r2SCAN+SOC predicts that Au2 Ga1 Mg3 Y3 [P-62m, No. 189] has a density of states within about 0.4 eV of the Fermi energy of 0.587 states/eV per atom.